DFT results

r2SCAN with HSE06 band edges gives a Ca interstitial in CrCaO4 [No. 141] (growth conditions most conducive to defect formation) (remark: further charges may be stable) a formation energy with Fermi level in mid gap of 0.28 eV.

r2SCAN with HSE06 band edges predicts that a F dopant on a S site in MgCu2SiS4 [No. 31] (Wyckoff 2a (0, 0.36, 0.89), at the chemical potential limit that most favors the defect) has a formation energy with Fermi level in mid gap of 2.35 eV.

r2SCAN+rVV10 with HSE06 band edges predicts that a Br dopant on a S site in SrS3 [No. 41] (8b position, fractional coordinates 0.14, 0.17, 0.64, optimal growth conditions for forming the defect) (remark: further charges may be stable) has a formation energy with Fermi level in mid gap of 0.08 eV.

r2SCAN+rVV10 with HSE06 band edges predicts that a Ni dopant on a Mg site in CdMg2SeS2 [No. 36] (growth conditions most conducive to defect formation) has a formation energy with Fermi level in mid gap of 0.61 eV.

r2SCAN with HSE06 band edges gives a Be dopant on a B site in LaGeBO5 stillwellite [No. 144] (growth conditions most conducive to defect formation) a formation energy with Fermi level in mid gap of -0.32 eV.

r2SCAN with HSE06 band edges gives a vacant O site in SnSr6O8 [No. 225] (24e position (0.21, 0, 0), grown under conditions most conducive to this defect) (remark: further charges may be stable) a formation energy with Fermi level in mid gap of 0.35 eV.

r2SCAN+rVV10 with HSE06 band edges gives a Zr dopant on a La site in ZnMgLa2Te5 [No. 36] (Wyckoff 4a (0, 0.13, 0.38), at the chemical potential limit that most favors the defect) a formation energy with Fermi level in mid gap of 1.10 eV.

r2SCAN with HSE06 band edges predicts that antisite Sn on the Ge sublattice in ordered Sn0.5Ge0.5O2 [No. 109] (growth conditions most conducive to defect formation) has a formation energy with Fermi level in mid gap of 0.05 eV.

r2SCAN with HSE06 band edges predicts that a N dopant on a S site in ZnCu2SiS4 [No. 31] (Wyckoff 2a (0, 0.68, 0.34), at the chemical potential limit that most favors the defect) (remark: further charges may be stable) has a formation energy with Fermi level in mid gap of 1.71 eV.

r2SCAN+rVV10 with HSE06 band edges predicts that a F dopant on a S site in orthorhombic GeS (growth conditions most conducive to defect formation) has a formation energy with Fermi level in mid gap of 1.26 eV.

r2SCAN with HSE06 band edges predicts that a Bi dopant on a Pb site in UPbO4 [No. 57] (growth conditions most conducive to defect formation) (remark: further charges may be stable) has a formation energy with Fermi level in mid gap of 0.11 eV.

r2SCAN+rVV10 with HSE06 band edges gives Te vacancy in CdBeTe2 [I-42d] (in the growth that favours it most) (remark: further charges may be stable) a formation energy with Fermi level in mid gap of 1.92 eV.